DFT results

Q: What does PBEsol give for Sc2Al3SiGe (space group P-1) (ordering with P-1 symmetry, 0% of pairs unlike)?
A: The electronic DOS in a window of about ±0.4 eV centered on the Fermi energy is 0.306 states/eV per atom and the ΔE relative to the Cm configuration is -1.046 meV atom⁻¹.

Q: What does r2SCAN+rVV10 give for ZrMoSe2Te2 (space group P-3m1)?
A: The electronic DOS in a window of about ±0.4 eV centered on the Fermi energy is 0.510 states/eV per atom.

Q: What does MN12-L give for Rh6CoNiAl8 (space group I4/mmm)?
A: The electronic DOS in a window of about ±0.4 eV centered on the Fermi energy is 0.332 states/eV per atom.

Task: estimate the PBEsol result for Ti6ZnSn (space group P4/mmm) (-2% [001] uniaxial strain).
Answer: electronic DOS in a window of about ±0.4 eV centered on the Fermi energy 1.290 states/eV per atom, total energy per atom referenced to zero strain 1.596 meV atom⁻¹ and uniaxial stress σ (positive in tension) -1.215 GPa

Q: What does MS2 give for Ta2MoWCo8 (space group P-4m2)?
A: The electronic DOS in a window of about ±0.4 eV centered on the Fermi energy is 1.431 states/eV per atom.

Task: estimate the SCAN result for Co4CuSe8 (space group F-43m) (+2.4% [001] uniaxial strain).
Answer: electronic DOS in a window of about ±0.4 eV centered on the Fermi energy 0.461 states/eV per atom

Q: What does r2SCAN give for Ti6Co4Si3Ge3 (space group Amm2)?
A: The electronic DOS in a window of about ±0.4 eV centered on the Fermi energy is 0.754 states/eV per atom.

Q: What does PBEsol give for BaCoO2 (space group Cmme)?
A: The electronic DOS in a window of about ±0.4 eV centered on the Fermi energy is 0.803 states/eV per atom and the largest on-site spin moment is 2.001 μ_B.

Q: What does TM give for Y2Ni3RhB4C2 (space group C222)?
A: The electronic DOS in a window of about ±0.4 eV centered on the Fermi energy is 0.300 states/eV per atom.

Q: What does PBEsol give for Ir5Co2SiGe3 (space group P3m1)?
A: The electronic DOS in a window of about ±0.4 eV centered on the Fermi energy is 0.721 states/eV per atom.

Task: estimate the PBEsol result for Cu9In2Ge (space group P4/mmm) (+2% biaxial strain in the (110) plane).
Answer: electronic DOS in a window of about ±0.4 eV centered on the Fermi energy 0.311 states/eV per atom, total energy per atom referenced to zero strain 6.863 meV atom⁻¹ and avg. in-plane stress (+ = tension) 4.217 GPa

Q: What does PBEsol give for Sc3CoAg2 (space group Cmmm)?
A: The electronic DOS in a window of about ±0.4 eV centered on the Fermi energy is 0.783 states/eV per atom.

Q: What does PBEsol give for WAlO4 (space group P21/c)?
A: The electronic DOS in a window of about ±0.4 eV centered on the Fermi energy is 0.463 states/eV per atom and the ΔE relative to the C2/m configuration is 128.0 meV atom⁻¹.

Q: What does mBEEF give for La2Pd (space group Pnma)?
A: The electronic DOS in a window of about ±0.4 eV centered on the Fermi energy is 0.999 states/eV per atom.

Q: What does r2SCAN give for Mo16AgAu (space group C2/m)?
A: The electronic DOS in a window of about ±0.4 eV centered on the Fermi energy is 0.813 states/eV per atom.

Q: What does r2SCAN give for Ba2SrAl2SnO9 (space group P-3m1) (biaxial ε∥ = +0.75%, (0001) plane)?
A: The electronic DOS in a window of about ±0.4 eV centered on the Fermi energy is 0.698 states/eV per atom, the total energy per atom referenced to zero strain is 1.166 meV atom⁻¹ and the avg. in-plane stress (+ = tension) is 2.319 GPa.

Task: estimate the PBEsol result for TaNbAsO7F (space group Amm2).
Answer: electronic DOS in a window of about ±0.4 eV centered on the Fermi energy 0.164 states/eV per atom

Q: What does TM give for Ti3Se5 (space group C2/c) (+3.6% uniaxial strain along [010])?
A: The electronic DOS in a window of about ±0.4 eV centered on the Fermi energy is 0.719 states/eV per atom.

Q: What does HSE06 give for Mg4TeSeS10 (space group P-1)?
A: The electronic DOS in a window of about ±0.4 eV centered on the Fermi energy is 0.147 states/eV per atom.

Q: What does PBEsol give for Ti2RuNi2Si5 (space group P4mm)?
A: The electronic DOS in a window of about ±0.4 eV centered on the Fermi energy is 0.440 states/eV per atom and the ΔE relative to the P4/mmm configuration is -3.215 meV atom⁻¹.

Task: estimate the r2SCAN+D3(BJ) result for In3B3As4Sb2 (space group P3m1).
Answer: electronic DOS in a window of about ±0.4 eV centered on the Fermi energy 0.144 states/eV per atom

Q: What does LDA (VWN) give for WTa2Al8 (space group C2/m) (-3% [001] uniaxial strain)?
A: The electronic DOS in a window of about ±0.4 eV centered on the Fermi energy is 0.399 states/eV per atom.

Q: What does r2SCAN+rVV10 give for Co2Si3Ge (space group Pn-3m)?
A: The electronic DOS in a window of about ±0.4 eV centered on the Fermi energy is 0.317 states/eV per atom.

Task: estimate the HISS result for W2RuPt9 (space group P4/mmm).
Answer: electronic DOS in a window of about ±0.4 eV centered on the Fermi energy 0.604 states/eV per atom

Task: estimate the optB86b-vdW result for ZrTiVN3 (space group P-3m1) (ordering with P-3m1 symmetry, 0% of pairs unlike).
Answer: electronic DOS in a window of about ±0.4 eV centered on the Fermi energy 0.590 states/eV per atom

Task: estimate the r2SCAN result for IrNi3Au6Al2 (space group P3m1).
Answer: electronic DOS in a window of about ±0.4 eV centered on the Fermi energy 0.618 states/eV per atom

Q: What does PBEsol give for HfNbZr2Ti4As4 (space group Amm2)?
A: The electronic DOS in a window of about ±0.4 eV centered on the Fermi energy is 0.627 states/eV per atom.

Q: What does r2SCAN give for PdPt3Se8 (space group R-3) (under biaxial strain of +2.4% in the (0001) plane, other dimensions fixed)?
A: The electronic DOS in a window of about ±0.4 eV centered on the Fermi energy is 0.638 states/eV per atom, the total energy per atom referenced to zero strain is 15.85 meV atom⁻¹ and the avg. in-plane stress (+ = tension) is 4.998 GPa.

Q: What does PBEsol give for UPd2Ga2 (space group I4/mmm)?
A: The electronic DOS in a window of about ±0.4 eV centered on the Fermi energy is 1.631 states/eV per atom and the largest on-site spin moment is 2.361 μ_B.

Task: estimate the HSEsol result for NiPdAuZn3 (space group I4/mmm).
Answer: electronic DOS in a window of about ±0.4 eV centered on the Fermi energy 0.244 states/eV per atom

Q: What does LDA give for Hf5TiC2N4 (space group C2/m) (biaxial ε∥ = +1.5%, (001) plane)?
A: The electronic DOS in a window of about ±0.4 eV centered on the Fermi energy is 0.292 states/eV per atom.

Q: What does LDA give for MnCoB2 (space group Pmc21) (at a pressure of 6 GPa)?
A: The electronic DOS in a window of about ±0.4 eV centered on the Fermi energy is 0.862 states/eV per atom, the spin polarisation in the vicinity of the Fermi level is -14.65 % and the largest on-site spin moment is 1.366 μ_B.